First-principles data

We ran r2SCAN on the (112) Y6Rh5Cu surface [Cmmm] and found that its E_vac − E_F is 3.14 eV.